{"compound": "zirconium titanium selenide (ZrTi₂Se₆)", "space_group": "C2/m", "system": "+2% biaxial strain in the (001) plane", "method": "r2SCAN+D3(BJ)", "density of states within about 0.2 eV of the Fermi level [states/eV per atom]": 0.105, "energy relative to the unstrained cell [meV/atom]": 3.424, "mean in-plane stress, positive in tension [GPa]": 1.264}
{"compound": "TiSeHBr", "space_group": "R3m", "method": "rev-vdW-DF2", "elastic constant C33 [GPa]": 42.23, "elastic constant C44 [GPa]": 8.71, "Poisson's ratio (Hill average)": 0.254, "hole mass (harmonic mean over directions) [m_e]": 0.996}